formula  symmetry  system  theory  remark  result  observed
Sc-Co-Pd compound Sc$_{3}$Co$_{2}$Pd  P4/mmm  point defect Sc$_{\mathrm{Co}}^{×}$, 24-atom supercell, elemental reference states  DFT (r2SCAN)  -  E$_{form}$ 2.14 eV  -
thallium copper sulfide TlCuS  P4/nmm  -  evGW0@r²SCAN  -  calculated band gap 0.35 eV  -
Ca-Ru-Ga compound CaRuGa$_{2}$  Pnma  -  MACE-MPA-0 (machine-learned potential)  -  bulk modulus 83 GPa  -
Zr-Co-Cu compound ZrCoCu$_{2}$  I4/mmm  (100) facet, 5.4-Å-thick slab  DFT (r2SCAN)  -  E$_{vac}$ − E$_{F}$ 4.14 eV  -
titanium platinum oxide Ti$_{3}$PtO  I4/mcm  -  BLYP  -  density of electronic states g(E) within roughly 0.4 eV on either side of the Fermi level 0.989 states/eV per atom  -
rocksalt gallium monotelluride  -  (001) facet, 8.7-Å-thick slab  DFT (LDA)  -  E$_{vac}$ − E$_{F}$ 5.07 eV  -
Cs$_{2}$CaCl$_{2}$I$_{2}$  I4/mmm  (100) facet, 5.4-Å-thick slab  r²SCAN+D4  -  EA 1.09 eV  -
In4GaN5  Imm2  (100) surface, 3.4 Å film  HSEsol  -  EA 3.80 eV  -
Co-Cu-Al compound CoCuAl  P2$_{1}$/m  (100) facet, 15.4-Å-thick slab  DFT (LDA)  -  calculated band gap 0.00 eV  -
V-Cu-Ga compound VCuGa$_{2}$  P4/mmm  point defect C$_{\mathrm{i}}^{×}$, supercell of 32 atoms  DFT (r2SCAN)  -  density of electronic states g(E) within roughly 0.4 eV on either side of the Fermi level 0.380 states/eV per atom  -
BaYNO  Pca2$_{1}$  (100) facet, 10.7-Å-thick slab  HISS  doubtful: it includes the strain energy of another functional's geometry  surface energy γ 0.89 J m-2  -
InGa2Al2Sb5  Cm  (010) surface, 8.8 Å film  HISS  doubtful: it includes the strain energy of another functional's geometry  surface energy γ 0.60 J m-2  -
Zr-Pt-Pd-Al compound Zr$_{3}$PtPd$_{2}$Al$_{3}$  P31m  point defect Au$_{\mathrm{Pd}}$, 1 of 6 replaced  DFT (r2SCAN)  -  length of lattice vector a 6.815 angstrom; lattice constant c 3.986 angstrom; mean dopant-site bond length (CN = 9) 2.807 angstrom; relative change in volume per atom 0.489 %  -
indium gallium zinc oxide  R3m  point defect Ca$_{\mathrm{Zn}}$, 1 of 4 replaced  HISS  -  calculated largest spacing between adjacent energy levels near the Fermi level 4.318 eV; calculated energy separation between the highest filled and lowest empty states 4.318 eV  undoped InGaZnO4 (phase not stated): band gap 3.4 eV
W$_{2}$SnS$_{5}$Te  Cm  2D form, number of layers: 1  HISS  -  calculated band gap 1.04 eV  -
SrNiSO$_{2}$  Cmcm  -  DFT (r2SCAN)  -  crystal density 4.615 g/cm3; average nearest-neighbour interatomic distance 2.093 angstrom; length of lattice vector a 5.755 angstrom; unit-cell edge length b 10.61 angstrom; lattice constant c 4.958 angstrom; mean O–neighbor distance (2 nearest neighbors) 1.869 angstrom  -